Computed values

O dangling bond (backed by three Hf) with F in place of the O near the interface of amorphous HfO2 on monolayer MoS2, 1.5 Å into the amorphous HfO2 from interface 2 by HSE06+D3(BJ) (remark: one site in one model; shallow levels aren't counted) → stable net charge for a Fermi energy anywhere between the band edges of the MoS2 monolayer 0.00 e